Relaxed structures from a DFT study of the etch step (*Ge)2(*GeH)Ge(OH) + H2O(g) + H2O(g) → (*Ge)(*GeH)Ge(OH)2 + *GeH + H2O(g) (H2O breaking the Ge-Ge back bond, with a second H2O as the proton's relay) on Ge(100)-(2×1), with one OH and one H on each dimer, and every OH on the same side of the row

They can include metastable forms, forms that only their symmetry keeps from distorting, and reference structures, such as a clean host or a free molecule. Many lattices were held, and may come from another functional. Learned potentials proposed many of the starting structures, and made any amorphous part.

A slab (56 Ge, 24 H and 4 O atoms), relaxed in r2SCAN+rVV10 with the first 32 atoms held:
84
Lattice="11.3135 0 0 0 11.3135 0 0 0 27.5" pbc="T T F"
H 3.679 0.85 6.012
H 9.329 0.845 6
H 4.81 1.982 6.005
H 10.466 1.981 6.005
H 0.845 3.673 6
H 6.507 3.678 6.012
H 1.98 4.81 6.005
H 7.639 4.811 6.005
H 3.673 6.502 6
H 9.335 6.507 6.012
H 4.809 7.637 6.005
H 10.467 7.639 6.005
H 0.85 9.335 6.012
H 6.502 9.33 6
H 1.982 10.467 6.005
H 7.637 10.466 6.005
Ge 2.828 0 6.94
Ge 8.485 0 6.94
Ge 0 2.828 6.94
Ge 5.657 2.828 6.94
Ge 2.828 5.657 6.94
Ge 8.485 5.657 6.94
Ge 0 8.485 6.94
Ge 5.657 8.485 6.94
Ge 1.414 1.414 8.354
Ge 7.071 1.414 8.354
Ge 4.243 4.243 8.354
Ge 9.899 4.243 8.354
Ge 1.414 7.071 8.354
Ge 7.071 7.071 8.354
Ge 4.243 9.899 8.354
Ge 9.899 9.899 8.354
Ge 11.289 0.024 9.763
Ge 2.807 2.85 9.766
Ge 8.502 2.811 9.765
Ge 0.02 5.637 9.763
Ge 5.632 5.681 9.764
Ge 2.845 8.468 9.765
Ge 8.464 8.506 9.766
Ge 5.676 11.294 9.763
Ge 4.249 1.42 11.1
Ge 7.073 4.253 11.099
Ge 9.906 7.077 11.1
Ge 1.416 9.909 11.099
Ge 9.899 1.419 11.256
Ge 1.414 4.247 11.257
Ge 4.243 7.076 11.257
Ge 7.072 9.904 11.256
Ge 2.837 0.003 12.47
Ge 5.667 2.831 12.471
Ge 8.494 5.659 12.471
Ge 0.01 8.487 12.472
Ge 8.479 0.009 12.715
Ge 11.307 2.837 12.714
Ge 2.824 5.664 12.716
Ge 5.653 8.493 12.715
Ge 1.485 1.354 14.009
Ge 6.999 1.49 14.033
Ge 4.318 4.18 14.009
Ge 9.828 4.32 14.031
Ge 7.147 7.01 14.008
Ge 1.343 7.146 14.033
Ge 9.97 9.838 14.01
Ge 4.171 9.975 14.03
Ge 5.14 0.518 15.293
Ge 3.371 2.306 15.252
Ge 7.97 3.347 15.294
Ge 6.2 5.136 15.253
Ge 10.798 6.175 15.295
Ge 9.027 7.962 15.256
Ge 2.313 9.004 15.294
Ge 0.542 10.792 15.255
H 5.503 0.154 16.751
H 8.334 2.986 16.752
H 11.161 5.811 16.752
H 2.677 8.643 16.751
O 0.161 0.079 16.914
O 2.983 2.897 16.912
O 5.816 5.737 16.911
O 8.634 8.551 16.915
H 2.37 2.3 17.36
H 5.207 5.142 17.366
H 8.019 7.953 17.361
H 10.869 10.796 17.372

A slab (56 Ge, 28 H and 6 O atoms), relaxed in r2SCAN+rVV10 with the first 32 atoms held:
90
Lattice="11.3135 0 0 0 11.3135 0 0 0 27.5" pbc="T T F"
H 3.679 0.85 6.012
H 9.329 0.845 6
H 4.81 1.982 6.005
H 10.466 1.981 6.005
H 0.845 3.673 6
H 6.507 3.678 6.012
H 1.98 4.81 6.005
H 7.639 4.811 6.005
H 3.673 6.502 6
H 9.335 6.507 6.012
H 4.809 7.637 6.005
H 10.467 7.639 6.005
H 0.85 9.335 6.012
H 6.502 9.33 6
H 1.982 10.467 6.005
H 7.637 10.466 6.005
Ge 2.828 0 6.94
Ge 8.485 0 6.94
Ge 0 2.828 6.94
Ge 5.657 2.828 6.94
Ge 2.828 5.657 6.94
Ge 8.485 5.657 6.94
Ge 0 8.485 6.94
Ge 5.657 8.485 6.94
Ge 1.414 1.414 8.354
Ge 7.071 1.414 8.354
Ge 4.243 4.243 8.354
Ge 9.899 4.243 8.354
Ge 1.414 7.071 8.354
Ge 7.071 7.071 8.354
Ge 4.243 9.899 8.354
Ge 9.899 9.899 8.354
Ge 11.288 0.021 9.766
Ge 8.49 2.804 9.767
Ge 2.812 2.85 9.768
Ge 0.031 5.644 9.761
Ge 5.632 5.677 9.767
Ge 2.843 8.452 9.762
Ge 8.467 8.508 9.767
Ge 5.687 11.303 9.763
Ge 4.267 1.436 11.105
Ge 7.051 4.231 11.111
Ge 9.918 7.084 11.097
Ge 1.403 9.883 11.092
Ge 9.882 1.408 11.257
Ge 1.422 4.251 11.258
Ge 4.232 7.061 11.264
Ge 7.075 9.909 11.257
Ge 8.527 5.623 12.426
Ge 2.875 11.271 12.413
Ge 5.626 2.861 12.545
Ge 11.295 8.51 12.513
Ge 8.471 0.009 12.747
Ge 11.304 2.833 12.681
Ge 5.657 8.487 12.69
Ge 2.828 5.651 12.755
Ge 1.512 1.324 13.881
Ge 7.171 6.99 13.901
Ge 9.839 4.3 14.027
Ge 1.326 7.145 14.039
Ge 4.188 9.965 14.025
Ge 6.985 1.5 14.066
Ge 9.943 9.848 14.106
Ge 4.293 4.205 14.165
Ge 0.599 10.825 15.222
Ge 5.13 0.507 15.322
Ge 3.3 2.229 15.269
Ge 7.985 3.353 15.313
Ge 6.283 5.193 15.272
Ge 10.781 6.169 15.298
Ge 8.965 7.916 15.267
Ge 2.325 8.998 15.285
H 5.475 0.124 16.78
O 0.424 0.333 16.84
H 8.369 3.019 16.77
H 11.154 5.789 16.75
H 2.69 8.656 16.751
O 2.531 2.48 16.902
O 6.195 6.011 16.876
O 8.364 8.283 16.916
H 1.799 1.845 17.013
H 7.664 7.642 17.13
H 2.87 5.633 17.28
H 2.51 4.132 17.503
H 6.048 5.316 17.544
H 0.077 11.07 17.53
O 5.311 3.599 17.748
H 4.437 4.042 17.876
O 2.943 4.912 17.913
H 5.324 2.866 18.371

A slab (56 Ge, 28 H and 6 O atoms), relaxed in r2SCAN+rVV10 with the first 32 atoms held:
90
Lattice="11.3135 0 0 0 11.3135 0 0 0 27.5" pbc="T T F"
H 3.679 0.85 6.012
H 9.329 0.845 6
H 4.81 1.982 6.005
H 10.466 1.981 6.005
H 0.845 3.673 6
H 6.507 3.678 6.012
H 1.98 4.81 6.005
H 7.639 4.811 6.005
H 3.673 6.502 6
H 9.335 6.507 6.012
H 4.809 7.637 6.005
H 10.467 7.639 6.005
H 0.85 9.335 6.012
H 6.502 9.33 6
H 1.982 10.467 6.005
H 7.637 10.466 6.005
Ge 2.828 0 6.94
Ge 8.485 0 6.94
Ge 0 2.828 6.94
Ge 5.657 2.828 6.94
Ge 2.828 5.657 6.94
Ge 8.485 5.657 6.94
Ge 0 8.485 6.94
Ge 5.657 8.485 6.94
Ge 1.414 1.414 8.354
Ge 7.071 1.414 8.354
Ge 4.243 4.243 8.354
Ge 9.899 4.243 8.354
Ge 1.414 7.071 8.354
Ge 7.071 7.071 8.354
Ge 4.243 9.899 8.354
Ge 9.899 9.899 8.354
Ge 11.293 0.026 9.763
Ge 2.813 2.845 9.764
Ge 8.51 2.82 9.763
Ge 11.301 5.643 9.758
Ge 5.638 5.683 9.764
Ge 2.863 8.47 9.759
Ge 8.464 8.499 9.777
Ge 5.676 11.276 9.773
Ge 4.255 1.411 11.105
Ge 7.098 4.275 11.103
Ge 9.882 7.064 11.135
Ge 1.432 9.91 11.083
Ge 1.383 4.24 11.211
Ge 9.898 1.425 11.252
Ge 4.246 7.07 11.26
Ge 7.06 9.869 11.287
Ge 5.701 2.835 12.441
Ge 0.05 8.468 12.439
Ge 2.835 0.005 12.487
Ge 2.758 5.672 12.64
Ge 8.472 5.656 12.56
Ge 8.476 0.017 12.699
Ge 0.014 2.833 12.711
Ge 5.651 8.441 12.789
Ge 4.217 4.144 13.839
Ge 10.022 9.864 13.914
Ge 7.017 1.519 14.032
Ge 1.369 7.147 14.037
Ge 4.167 9.973 14.046
Ge 1.474 1.346 14.053
Ge 9.893 4.325 14.052
Ge 7.179 7.007 14.184
H 5.137 5.063 14.659
Ge 3.404 2.306 15.208
Ge 9.137 8.05 15.238
Ge 5.164 0.522 15.284
Ge 10.84 6.208 15.313
Ge 2.314 9.003 15.309
Ge 0.524 10.762 15.259
Ge 8.169 3.214 15.378
Ge 6.924 5.286 16.011
O 2.805 5.802 16.427
H 8.704 2.641 16.712
H 2.637 4.885 16.697
H 3.725 5.933 16.705
H 5.494 0.21 16.761
H 11.211 5.854 16.765
H 2.67 8.654 16.767
O 3.159 3.02 16.877
O 8.906 8.767 16.876
O 11.286 11.209 16.912
H 5.018 4.266 17.001
O 5.528 5.079 17.139
O 8.012 6.072 17.247
H 10.592 10.592 17.19
H 8.565 8.045 17.43
H 2.781 2.383 17.496
H 7.795 5.703 18.113

A slab (56 Ge, 28 H and 6 O atoms), relaxed in r2SCAN+rVV10 with the first 32 atoms held:
90
Lattice="11.3135 0 0 0 11.3135 0 0 0 27.5" pbc="T T F"
H 3.679 0.85 6.012
H 9.329 0.845 6
H 4.81 1.982 6.005
H 10.466 1.981 6.005
H 0.845 3.673 6
H 6.507 3.678 6.012
H 1.98 4.81 6.005
H 7.639 4.811 6.005
H 3.673 6.502 6
H 9.335 6.507 6.012
H 4.809 7.637 6.005
H 10.467 7.639 6.005
H 0.85 9.335 6.012
H 6.502 9.33 6
H 1.982 10.467 6.005
H 7.637 10.466 6.005
Ge 2.828 0 6.94
Ge 8.485 0 6.94
Ge 0 2.828 6.94
Ge 5.657 2.828 6.94
Ge 2.828 5.657 6.94
Ge 8.485 5.657 6.94
Ge 0 8.485 6.94
Ge 5.657 8.485 6.94
Ge 1.414 1.414 8.354
Ge 7.071 1.414 8.354
Ge 4.243 4.243 8.354
Ge 9.899 4.243 8.354
Ge 1.414 7.071 8.354
Ge 7.071 7.071 8.354
Ge 4.243 9.899 8.354
Ge 9.899 9.899 8.354
Ge 11.289 0.024 9.765
Ge 8.497 2.812 9.766
Ge 2.806 2.851 9.767
Ge 0.018 5.645 9.764
Ge 5.635 5.677 9.768
Ge 2.853 8.454 9.761
Ge 8.466 8.506 9.77
Ge 5.685 11.291 9.76
Ge 4.256 1.415 11.087
Ge 7.067 4.245 11.112
Ge 9.903 7.077 11.113
Ge 1.412 9.887 11.083
Ge 9.887 1.416 11.254
Ge 1.41 4.253 11.257
Ge 4.245 7.067 11.266
Ge 7.072 9.902 11.265
Ge 2.867 11.273 12.428
Ge 5.65 2.825 12.486
Ge 8.494 5.653 12.483
Ge 0.006 8.496 12.489
Ge 8.482 0.008 12.733
Ge 11.294 2.843 12.701
Ge 2.823 5.656 12.727
Ge 5.669 8.476 12.725
Ge 1.493 1.322 13.909
Ge 6.997 1.499 14.047
Ge 4.292 4.164 14.039
Ge 7.154 7 14.027
Ge 1.344 7.141 14.038
Ge 4.187 9.956 14.031
Ge 9.821 4.315 14.054
Ge 9.961 9.835 14.051
Ge 3.333 2.236 15.217
Ge 0.576 10.811 15.229
Ge 5.142 0.501 15.296
Ge 7.954 3.359 15.33
Ge 6.169 5.135 15.273
Ge 10.801 6.18 15.307
Ge 9.026 7.947 15.308
Ge 2.32 9 15.288
H 5.475 0.158 16.766
H 8.32 2.986 16.783
H 11.171 5.811 16.765
O 5.93 8.384 16.848
H 2.673 8.654 16.758
O 0.355 0.265 16.862
O 2.72 2.648 16.891
O 2.963 5.315 16.89
O 5.658 5.699 16.917
H 2.717 4.372 17.035
H 4.691 5.534 17.021
H 5.771 7.413 16.969
O 8.675 8.399 16.997
H 1.983 2.059 17.117
H 7.701 8.486 17.094
H 2.308 5.846 17.353
H 5.359 8.829 17.481
H 11.16 11.021 17.464

A slab (56 Ge, 28 H and 6 O atoms), relaxed in r2SCAN+rVV10 with the first 32 atoms held:
90
Lattice="11.3135 0 0 0 11.3135 0 0 0 27.5" pbc="T T F"
H 3.679 0.85 6.012
H 9.329 0.845 6
H 4.81 1.982 6.005
H 10.466 1.981 6.005
H 0.845 3.673 6
H 6.507 3.678 6.012
H 1.98 4.81 6.005
H 7.639 4.811 6.005
H 3.673 6.502 6
H 9.335 6.507 6.012
H 4.809 7.637 6.005
H 10.467 7.639 6.005
H 0.85 9.335 6.012
H 6.502 9.33 6
H 1.982 10.467 6.005
H 7.637 10.466 6.005
Ge 2.828 0 6.94
Ge 8.485 0 6.94
Ge 0 2.828 6.94
Ge 5.657 2.828 6.94
Ge 2.828 5.657 6.94
Ge 8.485 5.657 6.94
Ge 0 8.485 6.94
Ge 5.657 8.485 6.94
Ge 1.414 1.414 8.354
Ge 7.071 1.414 8.354
Ge 4.243 4.243 8.354
Ge 9.899 4.243 8.354
Ge 1.414 7.071 8.354
Ge 7.071 7.071 8.354
Ge 4.243 9.899 8.354
Ge 9.899 9.899 8.354
Ge 11.292 0.021 9.765
Ge 2.808 2.849 9.768
Ge 8.498 2.81 9.765
Ge 0.021 5.643 9.764
Ge 5.636 5.677 9.768
Ge 2.85 8.456 9.762
Ge 8.467 8.506 9.77
Ge 5.684 11.294 9.76
Ge 4.254 1.413 11.094
Ge 7.068 4.243 11.109
Ge 9.906 7.076 11.111
Ge 1.416 9.891 11.091
Ge 9.889 1.414 11.254
Ge 1.413 4.251 11.258
Ge 4.245 7.071 11.264
Ge 7.069 9.9 11.263
Ge 2.877 11.266 12.443
Ge 5.65 2.83 12.487
Ge 8.495 5.651 12.474
Ge 0.01 8.495 12.493
Ge 8.475 0.011 12.73
Ge 11.3 2.835 12.7
Ge 2.827 5.659 12.729
Ge 5.661 8.482 12.725
Ge 1.501 1.322 13.915
Ge 6.989 1.496 14.048
Ge 4.298 4.17 14.046
Ge 9.82 4.305 14.04
Ge 7.143 6.997 14.01
Ge 1.357 7.151 14.045
Ge 9.973 9.855 14.049
Ge 4.195 9.951 14.058
Ge 3.341 2.242 15.222
Ge 9.038 7.94 15.242
Ge 0.592 10.809 15.238
Ge 5.144 0.5 15.317
Ge 7.959 3.353 15.322
Ge 6.183 5.137 15.276
Ge 10.81 6.165 15.287
Ge 2.334 8.998 15.317
O 5.722 8.534 16.483
H 5.665 7.589 16.727
H 6.626 8.777 16.741
H 5.486 0.176 16.784
H 8.333 2.985 16.775
H 11.137 5.827 16.765
H 2.667 8.649 16.784
O 0.345 0.274 16.863
O 2.729 2.672 16.892
O 3.026 5.341 16.942
O 5.728 5.73 16.918
O 8.618 8.492 16.933
H 1.994 2.085 17.125
H 2.77 4.398 17.065
H 4.768 5.557 17.061
H 2.451 5.861 17.51
H 8.528 7.734 17.524
H 11.189 11.013 17.478

A slab (56 Ge, 28 H and 6 O atoms), relaxed in r2SCAN+rVV10 with the first 32 atoms held:
90
Lattice="11.3135 0 0 0 11.3135 0 0 0 27.5" pbc="T T F"
H 3.679 0.85 6.012
H 9.329 0.845 6
H 4.81 1.982 6.005
H 10.466 1.981 6.005
H 0.845 3.673 6
H 6.507 3.678 6.012
H 1.98 4.81 6.005
H 7.639 4.811 6.005
H 3.673 6.502 6
H 9.335 6.507 6.012
H 4.809 7.637 6.005
H 10.467 7.639 6.005
H 0.85 9.335 6.012
H 6.502 9.33 6
H 1.982 10.467 6.005
H 7.637 10.466 6.005
Ge 2.828 0 6.94
Ge 8.485 0 6.94
Ge 0 2.828 6.94
Ge 5.657 2.828 6.94
Ge 2.828 5.657 6.94
Ge 8.485 5.657 6.94
Ge 0 8.485 6.94
Ge 5.657 8.485 6.94
Ge 1.414 1.414 8.354
Ge 7.071 1.414 8.354
Ge 4.243 4.243 8.354
Ge 9.899 4.243 8.354
Ge 1.414 7.071 8.354
Ge 7.071 7.071 8.354
Ge 4.243 9.899 8.354
Ge 9.899 9.899 8.354
Ge 11.291 0.02 9.766
Ge 8.498 2.81 9.765
Ge 2.806 2.852 9.765
Ge 0.02 5.643 9.763
Ge 5.635 5.677 9.767
Ge 2.849 8.458 9.763
Ge 8.468 8.505 9.769
Ge 5.684 11.293 9.759
Ge 4.253 1.416 11.087
Ge 7.065 4.241 11.108
Ge 9.908 7.08 11.111
Ge 1.407 9.883 11.094
Ge 9.887 1.413 11.254
Ge 1.414 4.254 11.256
Ge 4.242 7.067 11.264
Ge 7.072 9.901 11.26
Ge 2.859 11.282 12.431
Ge 5.638 2.836 12.485
Ge 8.493 5.653 12.469
Ge 0.009 8.484 12.505
Ge 11.298 2.841 12.694
Ge 2.819 5.665 12.733
Ge 5.659 8.485 12.717
Ge 8.485 11.312 12.732
Ge 1.489 1.327 13.92
Ge 6.983 1.486 14.028
Ge 9.84 4.329 14.034
Ge 7.16 7.015 14.008
Ge 4.176 9.961 14.029
Ge 4.276 4.173 14.051
Ge 1.347 7.135 14.067
Ge 9.96 9.829 14.06
Ge 3.323 2.253 15.232
Ge 6.211 5.111 15.213
Ge 0.576 10.809 15.233
Ge 5.128 0.509 15.296
Ge 7.982 3.335 15.286
Ge 10.811 6.169 15.33
Ge 9.029 7.93 15.315
Ge 2.32 9.001 15.301
O 2.844 5.525 16.571
H 5.477 0.157 16.762
H 8.305 3.01 16.765
H 2.607 4.615 16.826
H 11.155 5.778 16.781
O 5.859 8.401 16.787
H 2.684 8.684 16.771
O 0.336 0.248 16.869
O 2.725 2.704 16.89
H 3.762 5.608 16.874
O 5.703 5.664 16.91
H 5.706 7.445 16.948
O 8.624 8.335 17.008
H 2.011 2.1 17.146
H 7.662 8.51 17.067
H 5.162 8.869 17.258
H 11.186 10.973 17.476
H 6.239 5.251 17.597

A slab (56 Ge, 28 H and 6 O atoms), relaxed in r2SCAN+rVV10 with the first 32 atoms held:
90
Lattice="11.3135 0 0 0 11.3135 0 0 0 27.5" pbc="T T F"
H 3.679 0.85 6.012
H 9.329 0.845 6
H 4.81 1.982 6.005
H 10.466 1.981 6.005
H 0.845 3.673 6
H 6.507 3.678 6.012
H 1.98 4.81 6.005
H 7.639 4.811 6.005
H 3.673 6.502 6
H 9.335 6.507 6.012
H 4.809 7.637 6.005
H 10.467 7.639 6.005
H 0.85 9.335 6.012
H 6.502 9.33 6
H 1.982 10.467 6.005
H 7.637 10.466 6.005
Ge 2.828 0 6.94
Ge 8.485 0 6.94
Ge 0 2.828 6.94
Ge 5.657 2.828 6.94
Ge 2.828 5.657 6.94
Ge 8.485 5.657 6.94
Ge 0 8.485 6.94
Ge 5.657 8.485 6.94
Ge 1.414 1.414 8.354
Ge 7.071 1.414 8.354
Ge 4.243 4.243 8.354
Ge 9.899 4.243 8.354
Ge 1.414 7.071 8.354
Ge 7.071 7.071 8.354
Ge 4.243 9.899 8.354
Ge 9.899 9.899 8.354
Ge 11.288 0.021 9.764
Ge 8.491 2.803 9.766
Ge 2.811 2.85 9.766
Ge 0.031 5.644 9.763
Ge 5.633 5.676 9.766
Ge 2.841 8.454 9.764
Ge 8.467 8.508 9.765
Ge 5.687 11.302 9.764
Ge 4.267 1.437 11.102
Ge 7.053 4.231 11.109
Ge 9.916 7.086 11.098
Ge 1.4 9.883 11.095
Ge 9.884 1.406 11.255
Ge 1.424 4.251 11.257
Ge 4.234 7.061 11.261
Ge 7.078 9.908 11.258
Ge 8.524 5.624 12.425
Ge 2.875 11.272 12.411
Ge 5.631 2.86 12.54
Ge 11.291 8.51 12.519
Ge 8.477 0.004 12.749
Ge 11.306 2.833 12.678
Ge 5.659 8.484 12.689
Ge 2.831 5.653 12.752
Ge 1.508 1.321 13.879
Ge 7.166 6.981 13.909
Ge 9.838 4.3 14.019
Ge 1.331 7.146 14.037
Ge 4.191 9.964 14.019
Ge 6.989 1.496 14.056
Ge 9.939 9.841 14.123
Ge 4.302 4.209 14.157
Ge 3.31 2.23 15.246
Ge 0.604 10.825 15.229
Ge 5.136 0.503 15.312
Ge 7.99 3.345 15.306
Ge 6.285 5.188 15.292
Ge 10.79 6.161 15.292
Ge 8.967 7.895 15.28
Ge 2.329 8.999 15.282
H 11.157 5.78 16.746
H 2.691 8.663 16.748
H 5.471 0.127 16.771
H 8.392 2.995 16.754
O 0.459 0.336 16.85
O 2.578 2.493 16.893
O 6.179 5.975 16.899
O 8.366 8.222 16.939
H 1.869 1.839 17.038
H 7.645 7.593 17.124
H 0.109 11.076 17.542
H 6.119 5.277 17.603
H 2.917 3.599 18.121
H 2.956 5.098 18.517
O 5.86 3.923 18.559
H 4.891 4.02 18.751
O 3.237 4.227 18.812
H 6.299 3.859 19.411

A slab (56 Ge, 26 H and 5 O atoms), relaxed in r2SCAN+rVV10 with the first 32 atoms held:
87
Lattice="11.3135 0 0 0 11.3135 0 0 0 27.5" pbc="T T F"
H 3.679 0.85 6.012
H 9.329 0.845 6
H 4.81 1.982 6.005
H 10.466 1.981 6.005
H 0.845 3.673 6
H 6.507 3.678 6.012
H 1.98 4.81 6.005
H 7.639 4.811 6.005
H 3.673 6.502 6
H 9.335 6.507 6.012
H 4.809 7.637 6.005
H 10.467 7.639 6.005
H 0.85 9.335 6.012
H 6.502 9.33 6
H 1.982 10.467 6.005
H 7.637 10.466 6.005
Ge 2.828 0 6.94
Ge 8.485 0 6.94
Ge 0 2.828 6.94
Ge 5.657 2.828 6.94
Ge 2.828 5.657 6.94
Ge 8.485 5.657 6.94
Ge 0 8.485 6.94
Ge 5.657 8.485 6.94
Ge 1.414 1.414 8.354
Ge 7.071 1.414 8.354
Ge 4.243 4.243 8.354
Ge 9.899 4.243 8.354
Ge 1.414 7.071 8.354
Ge 7.071 7.071 8.354
Ge 4.243 9.899 8.354
Ge 9.899 9.899 8.354
Ge 5.669 0.014 9.756
Ge 11.288 0.021 9.763
Ge 8.497 2.8 9.763
Ge 2.812 2.853 9.777
Ge 0.036 5.639 9.776
Ge 5.63 5.674 9.764
Ge 2.839 8.454 9.765
Ge 8.469 8.502 9.76
Ge 4.257 1.446 11.134
Ge 7.047 4.218 11.097
Ge 9.903 7.066 11.107
Ge 1.395 9.883 11.094
Ge 7.08 9.938 11.203
Ge 9.893 1.413 11.257
Ge 1.443 4.252 11.291
Ge 4.239 7.066 11.26
Ge 8.481 5.615 12.437
Ge 2.836 11.289 12.435
Ge 11.303 8.48 12.505
Ge 5.674 2.846 12.561
Ge 5.655 8.551 12.618
Ge 11.289 2.844 12.706
Ge 8.49 11.29 12.715
Ge 2.872 5.657 12.795
Ge 7.16 7.084 13.832
Ge 1.443 1.298 13.937
Ge 7.006 1.421 14.049
Ge 9.791 4.307 14.04
Ge 4.167 9.953 13.998
Ge 1.323 7.126 14.055
Ge 9.938 9.81 14.084
Ge 4.341 4.15 14.188
H 6.177 6.18 14.589
Ge 3.295 2.196 15.219
Ge 5.119 0.467 15.298
Ge 10.76 6.163 15.305
Ge 8.946 7.906 15.269
Ge 2.319 8.985 15.284
Ge 0.556 10.777 15.253
Ge 8.107 3.142 15.383
Ge 6.056 4.385 16.051
H 8.706 2.592 16.697
H 2.704 8.657 16.745
H 5.452 0.085 16.755
H 11.109 5.791 16.762
O 0.33 0.194 16.895
O 2.82 2.681 16.908
O 8.347 8.276 16.916
O 6.398 5.93 16.951
H 7.673 7.604 17.119
H 2.194 2.047 17.284
H 4.52 3.197 17.431
O 5.477 3.391 17.422
H 11.171 10.922 17.498
H 6.131 5.733 17.86

A slab (56 Ge, 26 H and 5 O atoms), relaxed in r2SCAN+rVV10 with the first 32 atoms held:
87
Lattice="11.3135 0 0 0 11.3135 0 0 0 27.5" pbc="T T F"
H 3.679 0.85 6.012
H 9.329 0.845 6
H 4.81 1.982 6.005
H 10.466 1.981 6.005
H 0.845 3.673 6
H 6.507 3.678 6.012
H 1.98 4.81 6.005
H 7.639 4.811 6.005
H 3.673 6.502 6
H 9.335 6.507 6.012
H 4.809 7.637 6.005
H 10.467 7.639 6.005
H 0.85 9.335 6.012
H 6.502 9.33 6
H 1.982 10.467 6.005
H 7.637 10.466 6.005
Ge 2.828 0 6.94
Ge 8.485 0 6.94
Ge 0 2.828 6.94
Ge 5.657 2.828 6.94
Ge 2.828 5.657 6.94
Ge 8.485 5.657 6.94
Ge 0 8.485 6.94
Ge 5.657 8.485 6.94
Ge 1.414 1.414 8.354
Ge 7.071 1.414 8.354
Ge 4.243 4.243 8.354
Ge 9.899 4.243 8.354
Ge 1.414 7.071 8.354
Ge 7.071 7.071 8.354
Ge 4.243 9.899 8.354
Ge 9.899 9.899 8.354
Ge 5.671 0.013 9.755
Ge 11.287 0.021 9.762
Ge 8.496 2.801 9.763
Ge 2.814 2.852 9.776
Ge 0.036 5.64 9.779
Ge 5.63 5.673 9.764
Ge 2.841 8.452 9.763
Ge 8.47 8.501 9.761
Ge 4.262 1.446 11.131
Ge 7.042 4.213 11.099
Ge 9.899 7.064 11.115
Ge 1.396 9.882 11.089
Ge 7.084 9.938 11.202
Ge 9.891 1.413 11.255
Ge 1.45 4.256 11.289
Ge 4.238 7.061 11.26
Ge 8.474 5.607 12.444
Ge 2.842 11.286 12.424
Ge 11.307 8.481 12.508
Ge 5.669 2.846 12.567
Ge 5.654 8.551 12.611
Ge 11.297 2.843 12.695
Ge 8.49 11.293 12.719
Ge 2.888 5.644 12.803
Ge 7.167 7.098 13.833
Ge 1.464 1.31 13.92
Ge 9.802 4.3 14.032
Ge 4.18 9.963 13.99
Ge 7.009 1.427 14.052
Ge 1.341 7.129 14.05
Ge 9.964 9.835 14.093
Ge 4.37 4.16 14.213
H 6.22 6.25 14.693
Ge 3.296 2.208 15.229
Ge 8.996 7.889 15.237
Ge 0.6 10.791 15.247
Ge 5.116 0.479 15.302
Ge 10.787 6.147 15.299
Ge 2.342 8.984 15.278
Ge 8.14 3.129 15.388
Ge 6.086 4.338 16.091
H 5.456 0.044 16.743
H 8.76 2.555 16.681
H 2.723 8.658 16.741
H 11.103 5.8 16.769
O 0.392 0.232 16.886
O 2.737 2.639 16.899
O 8.395 8.013 16.949
H 6.897 6.374 16.983
H 7.802 8.765 17.067
H 2.048 2.022 17.19
O 5.501 3.052 17.189
O 6.167 5.76 17.159
H 4.575 3.13 17.475
H 0.102 10.914 17.554

A slab (56 Ge, 26 H and 5 O atoms), relaxed in r2SCAN+rVV10 with the first 32 atoms held:
87
Lattice="11.3135 0 0 0 11.3135 0 0 0 27.5" pbc="T T F"
H 3.679 0.85 6.012
H 9.329 0.845 6
H 4.81 1.982 6.005
H 10.466 1.981 6.005
H 0.845 3.673 6
H 6.507 3.678 6.012
H 1.98 4.81 6.005
H 7.639 4.811 6.005
H 3.673 6.502 6
H 9.335 6.507 6.012
H 4.809 7.637 6.005
H 10.467 7.639 6.005
H 0.85 9.335 6.012
H 6.502 9.33 6
H 1.982 10.467 6.005
H 7.637 10.466 6.005
Ge 2.828 0 6.94
Ge 8.485 0 6.94
Ge 0 2.828 6.94
Ge 5.657 2.828 6.94
Ge 2.828 5.657 6.94
Ge 8.485 5.657 6.94
Ge 0 8.485 6.94
Ge 5.657 8.485 6.94
Ge 1.414 1.414 8.354
Ge 7.071 1.414 8.354
Ge 4.243 4.243 8.354
Ge 9.899 4.243 8.354
Ge 1.414 7.071 8.354
Ge 7.071 7.071 8.354
Ge 4.243 9.899 8.354
Ge 9.899 9.899 8.354
Ge 11.293 0.026 9.762
Ge 2.813 2.843 9.764
Ge 8.516 2.816 9.763
Ge 11.301 5.643 9.757
Ge 5.64 5.682 9.763
Ge 2.862 8.473 9.761
Ge 8.462 8.5 9.776
Ge 5.674 11.278 9.776
Ge 4.251 1.412 11.114
Ge 7.103 4.275 11.096
Ge 9.873 7.058 11.133
Ge 1.435 9.918 11.087
Ge 1.372 4.229 11.207
Ge 9.899 1.417 11.256
Ge 4.25 7.073 11.257
Ge 7.057 9.868 11.289
Ge 5.715 2.835 12.436
Ge 0.036 8.478 12.427
Ge 2.831 0.01 12.508
Ge 2.759 5.665 12.615
Ge 8.467 5.651 12.564
Ge 8.472 0.014 12.703
Ge 0.011 2.822 12.72
Ge 5.656 8.437 12.797
Ge 4.217 4.139 13.816
Ge 10.018 9.86 13.923
Ge 7.015 1.519 14.04
Ge 1.359 7.146 13.999
Ge 1.473 1.35 14.087
Ge 9.88 4.307 14.052
Ge 4.172 9.974 14.055
Ge 7.168 6.987 14.197
H 5.073 5.076 14.687
Ge 3.412 2.336 15.222
Ge 9.133 8.035 15.238
Ge 5.158 0.533 15.293
Ge 10.84 6.193 15.291
Ge 2.313 8.991 15.297
Ge 0.517 10.752 15.278
Ge 8.154 3.216 15.391
Ge 6.891 5.279 16.05
H 8.705 2.623 16.708
H 11.247 5.85 16.739
H 2.666 8.592 16.747
H 5.513 0.211 16.762
O 3.245 3.18 16.823
O 8.931 8.733 16.886
O 11.269 11.157 16.936
H 4.818 4.478 16.951
O 5.533 5.093 17.186
H 10.577 10.53 17.199
O 8.012 6.044 17.269
H 8.587 8.007 17.434
H 2.956 2.601 17.537
H 7.716 5.751 18.141
